First-principles data

PET-OMAD-S (machine-learned potential) predicts that ThCr2Si2-type BaPd2As2 (I4/mmm) (at 3 GPa) (remark: without LO-TO splitting) has an ω_max(Γ) of 191 cm⁻¹.
MACE-MPA-0 (machine-learned potential) gives Ni₂Cu₃Au₃ (P2/m, monoclinic) (remark: without LO-TO splitting) an ω_max(Γ) of 231 cm⁻¹.
PET-OMat-S (machine-learned potential) predicts that Hg₃ZnSTe₃ (R3m, rhombohedral) (remark: without LO-TO splitting) has an ω_max(Γ) of 231 cm⁻¹.
PET-OMat-S (machine-learned potential) predicts that NaBaAgGeS₄ (I4̄, tetragonal) (remark: without LO-TO splitting) has an ω_max(Γ) of 361 cm⁻¹.
PBEsol predicts that YAgCd (C2/m, monoclinic) (remark: without LO-TO splitting) has an ω_max(Γ) of 186 cm⁻¹.
r2SCAN gives GaSeS (P1, triclinic) (remark: without LO-TO splitting) an ω_max(Γ) of 402 cm⁻¹.
PET-OMat-S (machine-learned potential) gives Y₄P₃Bi (Cmmm, orthorhombic) (remark: without LO-TO splitting) an ω_max(Γ) of 285 cm⁻¹.
PBEsol gives HfWV₂Si₄ (Pmm2, orthorhombic) (remark: without LO-TO splitting) an ω_max(Γ) of 427 cm⁻¹.
PET-OMat-S (machine-learned potential) gives VGa₁₂ (Im3̄, cubic) (remark: without LO-TO splitting) an ω_max(Γ) of 186 cm⁻¹.
PBEsol gives ScAsS₄ (I4̄, tetragonal) (remark: without LO-TO splitting) an ω_max(Γ) of 399 cm⁻¹.
MEAM (force field) gives Ag7Cu (R-3m) (remark: without LO-TO splitting) an ω_max(Γ) of 204 cm⁻¹.
PET-OMat-S (machine-learned potential) predicts that MgTa₂S₄ (Pnnm, orthorhombic) (remark: without LO-TO splitting) has an ω_max(Γ) of 395 cm⁻¹.